r2SCAN on HSE06 geometries gives the fluorine-magnesium pair (F_O–Mg_Al) in theta-alumina (charge -1, spin 1/2, on the O site with 3 Al at a mean 1.83 Å and the Al site with 6 O at a mean 1.93 Å, about C1 symmetry, nucleus: Mg with 5 O at 1.97 to 2.16 Å and 1 F at 2.14 Å, part of the defect, 3.23 Å from the atom with the most spin) (remark: this charge is never the stable one; the isotropic part lacks core polarization) an A_iso(²⁵Mg) of -3.01 MHz and an anisotropic ²⁵Mg hyperfine coupling constant b (A∥ = a + 2b) of -0.39 MHz.

DD-PBE0 on HSE06 geometries gives magnesium-site sodium in magnesium oxide (MgO) (charge 0, spin 1/2, about Cs symmetry, nucleus: Mg with 6 O at 2.02 to 2.13 Å, 2.13 Å from the atom with the most spin) (remark: HSE06, which gave the structure, may spread the hole too far; its structure isn't quite that of the measured centre; the isotropic part lacks core polarization) an A_iso(²⁵Mg) of 7.90 MHz and an anisotropic ²⁵Mg hyperfine coupling constant b (A∥ = a + 2b) of -0.91 MHz.